{"formula": "orthorhombic Ag3InSn2 (010)", "sg": "No. 63", "case": "4.3 Å film", "xc": "HSEsol", "remark": "doubtful: it includes the strain energy of another functional's geometry", "surface energy per unit area [J/m^2]": 0.75}
{"formula": "monoclinic ordered CuGaS1.5Te0.5", "sg": "No. 5", "case": "mercury replacing gallium, 1 in 8", "xc": "HSE", "computed largest eigenvalue gap in the neighborhood of the Fermi level [eV]": 1.513, "computed gap between the highest occupied and lowest unoccupied levels [eV]": 0.000}
{"formula": "HfNb4C3", "sg": "P63/mmc", "case": "Zr substituting for Hf, 25% Zr", "xc": "r²SCAN", "a-axis lattice constant [angstrom]": 3.152, "c-axis length [angstrom]": 25.59, "doped-site bond distance d_avg, averaged over the 12 nearest neighbours [angstrom]": 3.169, "ΔV/V (per-atom volumes) [%]": 0.192}
{"formula": "orthorhombic Cd7S3Se2Te2", "sg": "No. 44", "xc": "HSE", "computed largest eigenvalue gap in the neighborhood of the Fermi level [eV]": 1.262, "computed gap between the highest occupied and lowest unoccupied levels [eV]": 1.262}